formula, system, method, remark, result
clean α-Al2O3(0001), "Cl atom (bonded to Sn, and to Al of the surface) of intact adsorbed SnCl4, coverage 0.73 per nm²", HSE06 ΔSCF on r2SCAN+rVV10 geometries, "its lab check passed, but had no case like this; partly dissociated, with a bond stretched by over 18%; at best metastable, as a reacted form is lower", "EB(Cl 2p3/2) (adsorbate-free surface E_vac = 0, calibrated to one experimental line) 204.29 eV"
"polar orthorhombic HfO2 (space group Pca2_1) with compensating V_O on 3.12% of O sites and La on 12.5% of cation sites, the dopants filling adjacent cation planes normal to the b axis in turn", "stress-free, Hf28La4O62 cell, single domain, axis 1 the long one and 3 along the polarization as counted from fluorite", r2SCAN, not checked against measurements, C44 84 GPa; C55 68 GPa; C66 95 GPa
antiferrodistortive strontium titanate, "W-for-Ti substitution, charge +1, spin 1/2, about C1 symmetry, nucleus: Ti with 6 O at 1.88 to 2.03 Å, 3.95 Å from the atom with the most spin", r2SCAN on HSE06 geometries, not checked against measurements; some of the distortion may be the host's own, ⁴⁷Ti QCC -3.45 MHz
"In/Hf(0001) (single adatom, B step, triangular microfacet)", -, RPBE, -, "adsorption energy difference between the foot of the step and the terrace (step minus terrace, negative if the step is favored) -0.441 eV"